Calculated properties

When Al5GaN6 (space group No. 157) is calculated with PBEsol, the effective mass of electrons is 0.29 m₀.
When YScGaN3 (space group No. 156) is calculated with mBJ, the effective mass of electrons is 0.46 m₀.
We ran r2SCAN on WMoSTe3 (space group P3m1) (-2.4% biaxial strain in the (0001) plane) and found that its effective mass of electrons is 0.48 m₀.
We ran PBE on Sr4ZrTi3O12 (space group No. 47) (at 2 GPa) and found that its effective mass of electrons is 0.61 m₀.